Calculated properties

| Crystal | Symmetry | Case | Theory | Remark | Shortest distance from Br to the nearest Br [Å] | Shortest distance from Br to the nearest Al [Å] | Shortest distance from Al to the nearest Al [Å] |
|---|---|---|---|---|---|---|---|
| Al (aluminum) | Fm-3m | bromine atoms randomly occupying aluminum lattice sites, concentration of 2.9 per 100 host sites | DFT-PBEsol | many defects may have changed form on relaxing | 2.95 | 2.49 | 2.59 |